Crystal & Symmetry & Case & experiment & Theory & Remark & Result \\
\hline
monoclinic Au8InSn2 & C2/m & (100) face, 14.7 Å thin film & - & DFT-r2SCAN & doubtful: it includes the strain energy of another functional's geometry & specific surface energy 0.43 J m-2 \\
ordered MoS0.5Se0.5Te & - & neutral Se vacancy (VSe) in a sheet, 36 atoms/cell & - & DFT (LDA) & doubtful & IP 5.26 eV \\
tetragonal Sc2HfPt9 & P4/mmm & neutral Hf-on-Sc antisite defect (HfSc), 24 atoms/cell & - & DFT-r2SCAN & - & average outward relaxation of the first-neighbor shell around the defect -0.004 Å; largest atomic shift in the host crystal 0.020 Å \\
orthorhombic K3Ta2NbO9 & Cmmm & neutral F interstitial defect (F_i), 30-atom cell, μ_i = μ_i(pure element) & - & DFT-r2SCAN & - & ΔE_f 0.89 eV \\
rhombohedral NiSe & R-3m & free-standing 2D crystal, 2L & - & r2SCAN+D3(BJ) & - & cleavage energy E_cl 0.59 J m-2 \\
tetragonal ZrIn2Al & I4/mmm & (100) face, 6.2 Å thin film & - & DFT-r2SCAN & - & density of states within about 0.2 eV of the Fermi energy 0.631 states/eV per atom \\
Au4LiPd2 & Immm & - & - & DFT-r2SCAN & - & v_t (polycrystal) 1.502 km/s; elastic Debye temperature θ_D 200.1 K \\
tetragonal ordered ZnSn0.5Si0.5As2 & I-42m & (100) face, 11.4 Å thin film & - & DFT-HSE06 & - & IP 5.58 eV \\
orthorhombic ordered Si0.5Ge0.25Sn0.25 & Pmm2 & Sb-for-Sn substitution (SbSn) (next to 2 Ge and 2 Sn), sublattice concentration 1/8 & - & r2SCAN+SOC & - & density of states within about 0.4 eV of the Fermi energy 0.184 states/eV per atom \\
AgCrTe2 & R-3m & (11-20) surface, 3.9 Å film & - & DFT-PBEsol & - & net magnetic moment μ 0.75 μB/atom \\
PtHg & P4/mmm & - & - & MACE-MPA-0 (machine-learned potential) & - & formation enthalpy 0.05 eV atom⁻¹ \\
hexagonal YbCd2 & P6_3/mmc & - & - & DFT-HSE06 & - & calculated VBM–CBM gap 0.00 eV \\
rhombohedral Sr3Bi2S4Te2 & R-3m & neutral Bi-on-Te antisite defect (BiTe), 33 atoms/cell & - & rVV10 & doubtful: the moment doesn't fit the electron count, so bands are partly filled on this k-mesh & calculated largest spacing between adjacent energy levels near the Fermi level 0.742 eV; calculated energy gap between occupied and unoccupied states 0.000 eV \\
rhombohedral In3WO3F3 & R3 & - & - & DFT-r2SCAN & - & cell volume per atom 17.4 Å3/atom \\
UO2 & Fm-3m & H substituting for O, 1 in 16 & - & DFT-PBEsol & - & lattice constant a 5.356 Å; average of the 4 shortest interatomic distances from the doping site 2.348 Å; relative change in mean atomic volume 0.028 % \\
TiRuIrAl & - & (110) film, about 11 Å thick, with Ga for the outermost Al & - & DFT-PBEsol & - & work function φ 4.60 eV \\
monoclinic ordered Hg0.375Zn0.625Te & Cm & neutral Te vacancy (VTe) (site 3 of 6), 32-atom cell, μ_i = μ_i(pure element) & - & r2SCAN+SOC & doubtful: it includes the strain energy of another functional's geometry & ΔE_f 3.32 eV \\
CaCu2Al & R3m & (11-20) surface, 6.3 Å film & - & rev-vdW-DF2 & - & density of states within about 0.2 eV of the Fermi energy 0.500 states/eV per atom \\
K2CdGeO4 & I-4 & (100) surface, 8.8 Å film & - & DFT (LDA) & - & calculated direct gap E_g,dir 1.895 eV \\
orthorhombic VW2GeSi5 & Fmm2 & (010) face, 13.6 Å thin film & - & r2SCAN+rVV10 & - & density of states within about 0.2 eV of the Fermi energy 0.506 states/eV per atom \\
triclinic Si6CSn4Ge & P1 & Sb-for-Sn substitution (SbSn) (site 2 of 4), sublattice concentration 1/12 & - & DFT-HSE06 & - & density of states within about 0.4 eV of the Fermi energy 0.147 states/eV per atom \\
TiSiO4 & P21/c & (010) surface, 8.8 Å film & - & DFT-HSE06 & - & mean distance to the closest neighbouring atom 1.750 Å; extent of the slab's atomic coordinates along the surface normal 8.392 Å; shortest nearest-neighbor distance 1.688 Å \\
rhombohedral Al6C3N2 & R-3m & Pb-for-Al substitution (PbAl) (next to 3 C), sublattice concentration 1/18 & - & r2SCAN+rVV10 & doubtful: the moment doesn't fit the electron count, so bands are partly filled on this k-mesh & net spin magnetization integrated over the cell 0.625 μ_B; largest local spin magnetic moment μ_spin 0.012 μ_B \\
tetragonal Zr3Al2 & P4_2/mnm & (100) face, 7.6 Å thin film & bulk Zr3Al2 (P42/mnm): band gap = 0 eV (metallic, no gap) & DFT-HSE06 & - & calculated VBM–CBM gap 0.00 eV \\